DFT results

At the PET-OMat-S (machine-learned potential) level, GdIrSi3 (I4mm) shows an average volume per atom of 17 A^3/atom.